DFT results

At the PBEsol on HSE06 geometries level, Li_Ga-Li_i in wurtzite GaN in No. 186 (charge +1, spin 1, about Cs symmetry, nucleus: Ga with 4 N at 1.93 to 1.94 Å, 1.94 Å from the atom with the most spin) (remark: the isotropic part lacks core polarization) shows a gallium-69 contact hyperfine constant of -33.2 MHz and a b(⁶⁹Ga) (axial hf term, A∥ = a + 2b) of 0.83 MHz.

According to r2SCAN on HSE06 geometries, Fe on Ga's site next to S on O's site in β-Ga2O3 in C2/m (charge +2, spin 5/2, on the O site with 3 Ga at a mean 1.91 Å and the Ga site with 6 O at a mean 2.00 Å, about C1 symmetry, nucleus: Ga with 4 O at 1.84 to 1.86 Å, 3.37 Å from the atom with the most spin) (remark: the isotropic part lacks core polarization; in a test radical the isotropic part was over 25% off the all-electron value) has a gallium-69 contact hyperfine constant of 8.88 MHz and a b(⁶⁹Ga) (axial hf term, A∥ = a + 2b) of 0.90 MHz.

According to r2SCAN on HSE06 geometries, a vanadium-for-Ga substitution in zinc-blende GaAs in No. 216 (charge -1, spin 3/2, about C3v symmetry, nucleus: Ga with 4 As at 2.44 to 2.47 Å, 3.98 Å from the atom with the most spin, mean of 6 alike) (remark: the isotropic part lacks core polarization; in a test radical the isotropic part was over 25% off the all-electron value) has a gallium-69 contact hyperfine constant of 39.6 MHz and a b(⁶⁹Ga) (axial hf term, A∥ = a + 2b) of 0.87 MHz.